According to r2SCAN+rVV10, Cu(100) with adsorbed NH₃ and no other surface species or termination layer (associative (non-dissociative) adsorption at 0.99 nm⁻²) has a shortest bond from adsorbate N to surface Cu of 2.07 Å and a largest Δd(N-H) on adsorption of 0.003 Å.